First-principles data

Calculations on InGaP2 (space group P3m1) (-1.2% biaxial strain in the (0001) plane) with PBEsol yield a volume of 22.3 Å³ per atom.
With MACE-MPA-0 (machine-learned potential), we obtain for ordered In$_{0.5}$Ga$_{1.5}$O$_3$ (space group R32) a volume of 10.8 Å³ per atom.
Calculations on Mn$_2$Ni$_4$MgSi (space group R-3m) with PBEsol yield a volume of 11.7 Å³ per atom.
With GFN1-xTB (tight binding), we obtain for InGa$_5$P$_3$As$_3$ (space group P3m1) (at p = 1.5 GPa) a volume of 23.0 Å³ per atom.
Calculations on Ca$_2$F$_3$Cl (space group R3m) (at p = 2 GPa) with MACE-MPA-0 (machine-learned potential) yield a volume of 16.8 Å³ per atom.
With r²SCAN, we obtain for ordered In$_{0.5}$Ga$_{0.5}$S$_{0.5}$Te$_{0.5}$ (space group Fmmm) a volume of 27.8 Å³ per atom.
Calculations on LaPTe$_3$ (space group P2$_1$/m) with MACE-MPA-0 (machine-learned potential) (remark: doubtful: it relaxed to a cell whose proportions differ from the given one's by over 8%) yield a volume of 29.9 Å³ per atom.
With MACE-MPA-0+D3(BJ) (machine-learned potential), we obtain for ordered Ba$_{0.5}$Ca$_{0.5}$TiO$_3$ (space group Imm2) a volume of 12.2 Å³ per atom.
With PBE, we obtain for cubic LaH$_3$ (+0.5% [110] uniaxial strain) a volume of 10.8 Å³ per atom.
With PET-OMat-S+D3(BJ) (machine-learned potential), we obtain for Ga$_3$Al$_3$P$_5$As (space group P3m1) a volume of 20.6 Å³ per atom.
Calculations on CrNbN2 (space group P-6m2) with MACE-MPA-0 (machine-learned potential) yield a volume of 9.8 Å³ per atom.
With PBEsol, we obtain for AuBi$_3$ (space group P4/mmm) (at p = 3 GPa) a volume of 28.7 Å³ per atom.